Computed values

DFT (LDA) run on Ag3LiMg2 in P-3m1, trigonal finished: mean atomic volume = 16.3 Å³/atom
SevenNet-0 (machine-learned potential) run on ordered Hf0.75Zr0.25O2 in Pmm2, orthorhombic, V_Hf⁰ (site 1 of 2), 24-atom host supercell, chemical potentials taken from the elemental phases finished: energy of formation = 15.56 eV
WC run on Al6TaTi in P4/mmm, tetragonal finished: near-Fermi-level density of states (DOS, window half-width ≈ 0.4 eV) = 0.314 states/eV per atom
SevenNet-0 (machine-learned potential) run on CCr2NNb2 in P4mm, tetragonal, (110) slab, d_slab = 6.4 Å finished: surface energy per unit area = 2.02 J/m2
RPBE run on SiO2 in P21, (100) surface, 8.7 Å film finished: E_vac − E_CBM = 2.68 eV [lab value: SiO2 (amorphous): electron affinity 0.9 eV (300 K, approximate)]
DFT (PBEsol) run on Ge2MgO6Zn in R3, rhombohedral, H_O (3-fold site), substitution level 1/24 finished: substitution energy = 5.43 eV
DFT (PBE) run on WMoSi4 in P21/m finished: unit-cell parameter a = 4.547 Å, lattice parameter b = 4.561 Å, lattice parameter c = 7.889 Å, density = 7.960 g/cc, avg. NN distance rNN = 2.605 Å, ∠(a, c) of the conventional cell = 90.17 degrees
DFT (PBEsol) run on AlInO3 in C2/m, monoclinic finished: shortest interatomic contact = 1.764 Å
mBJ run on graphite (C) in P63/mmc, hexagonal finished: theoretical gap between the highest occupied and lowest unoccupied levels = 0.000 eV
DFT (PBEsol) run on IrNbSi in Pnma, orthorhombic, (001) slab, d_slab = 10.9 Å finished: surface energy per unit area = 3.13 J/m2
WC run on Cd2MgSeTe2 in P3m1, trigonal finished: mh* (harmonic average over directions) = 0.208 mₑ
DFT (PBEsol) run on Li3PS2Se2 in Fmm2, orthorhombic (remark: doubtful) finished: average electron effective mass = 1.07 mₑ